{"compound": "C2NTa6", "space_group": "P-31m, trigonal", "method": "r2SCAN", "formation energy [eV/atom]": -0.8}
{"compound": "AsI2Sc2", "space_group": "R-3m, rhombohedral", "method": "optB86b-vdW", "density [g/cm³]": 5.08, "energy above competing phases [meV/atom]": -78, "states at Fermi level [per eV per atom]": 0.35}
{"compound": "InLiO4Si", "space_group": "Pnma, orthorhombic", "method": "HSE06", "calculated least direct gap [eV]": 5.17}
{"compound": "CuK2P", "space_group": "Cmcm, orthorhombic", "method": "r2SCAN+rVV10", "formation energy [eV/atom]": -0.4}